Simulation summary

Compound; Symmetry; Theory; Result
Na4SeO5; P-1; DFT-r2SCAN; "electron mass (at 23° from the normal to the bc plane) 0.57 m_e; electron mass (at 12° from the normal to the ac plane) 0.59 m_e; electron mass (at 5° from [10−1]) 0.61 m_e"
Rb2TcOCl5; I4mm; r²SCAN+rVV10; "electron mass (in the ab plane) 6.2 m_e; electron mass (along c) 3.5 m_e"